Calculated properties

At the DFT-r2SCAN level, Ba2Cu2SeSF2 in P4mm (remark: signs depend on the cell's orientation) shows a piezoelectric modulus d15 of 2.3 pC/N, a piezoelectric modulus d31 of 0.5 pC/N and a piezoelectric modulus d33 of 0.1 pC/N.
According to r2SCAN and HSE06, ZnMnAl4Se8 in C2 (remark: signs depend on the cell's orientation) has a piezoelectric modulus d14 of -0.1 pC/N, a piezoelectric modulus d16 of -2.4 pC/N, a piezoelectric modulus d21 of -1.8 pC/N, a piezoelectric modulus d22 of 0.0 pC/N, a piezoelectric modulus d23 of 1.8 pC/N and a piezoelectric modulus d25 of -1.2 pC/N.
According to r2SCAN+U and HSE06, Mn₂(PO₄)Cl in Pna2₁ (remark: signs depend on the cell's orientation) has a piezoelectric modulus d15 of -7.6 pC/N, a piezoelectric modulus d24 of -13.3 pC/N, a piezoelectric modulus d31 of -3.9 pC/N, a piezoelectric modulus d32 of -3.9 pC/N and a piezoelectric modulus d33 of 6.2 pC/N.
According to r2SCAN+U and HSE06, LaCoIrO₆ in P312 (remark: signs depend on the cell's orientation) has a piezoelectric modulus d14 of -10.7 pC/N and a piezoelectric modulus d22 of -2.7 pC/N.
At the DFT-r2SCAN level, Ag₂InAsS₄ in P1 (remark: signs depend on the cell's orientation) shows a piezoelectric modulus d11 of 41.6 pC/N, a piezoelectric modulus d12 of -32.0 pC/N, a piezoelectric modulus d13 of -1.0 pC/N, a piezoelectric modulus d14 of 41.6 pC/N, a piezoelectric modulus d15 of 68.6 pC/N and a piezoelectric modulus d16 of 30.4 pC/N.
At the DFT-r2SCAN level, BaZnB₂O₅ in C2 (remark: signs depend on the cell's orientation) shows a piezoelectric modulus d34 of 8.2 pC/N and a piezoelectric modulus d36 of -5.1 pC/N.
At the r2SCAN+rVV10 and r2SCAN level, MgAl₂TeSe₃ in P1 (remark: signs depend on the cell's orientation) shows a piezoelectric modulus d11 of -1.0 pC/N, a piezoelectric modulus d12 of 0.7 pC/N, a piezoelectric modulus d13 of -0.3 pC/N, a piezoelectric modulus d14 of 4.5 pC/N, a piezoelectric modulus d15 of -0.8 pC/N and a piezoelectric modulus d16 of 0.2 pC/N.
According to r2SCAN+rVV10 and r2SCAN, In₂S₃ (indium sulphide) in I4₁md (remark: signs depend on the cell's orientation) has a piezoelectric modulus d15 of -13.0 pC/N, a piezoelectric modulus d31 of -4.4 pC/N and a piezoelectric modulus d33 of 5.7 pC/N.
At the DFT-r2SCAN level, Mg2InNbN4 in Pmn21 (remark: signs depend on the cell's orientation) shows a piezoelectric modulus d15 of 3.0 pC/N, a piezoelectric modulus d24 of 4.4 pC/N, a piezoelectric modulus d31 of 5.4 pC/N, a piezoelectric modulus d32 of 4.4 pC/N and a piezoelectric modulus d33 of -12.5 pC/N.
According to r2SCAN and HSE06, La₁₃Gd₃O₂₄ in C2 (remark: signs depend on the cell's orientation) has a piezoelectric modulus d14 of 0.1 pC/N, a piezoelectric modulus d16 of -0.1 pC/N, a piezoelectric modulus d21 of -0.1 pC/N, a piezoelectric modulus d22 of 0.0 pC/N, a piezoelectric modulus d23 of -0.3 pC/N and a piezoelectric modulus d25 of 0.0 pC/N.
According to r2SCAN+rVV10 and r2SCAN, defect chalcopyrite CdAl₂Te₄ in I4̄ (remark: signs depend on the cell's orientation) has a piezoelectric modulus d14 of 4.9 pC/N, a piezoelectric modulus d15 of -0.6 pC/N, a piezoelectric modulus d31 of -0.3 pC/N and a piezoelectric modulus d36 of 5.3 pC/N.
According to r2SCAN+rVV10 and r2SCAN, MgGa₂SnAs₄ in I4̄2m (remark: signs depend on the cell's orientation) has a piezoelectric modulus d14 of -0.7 pC/N and a piezoelectric modulus d36 of -2.6 pC/N.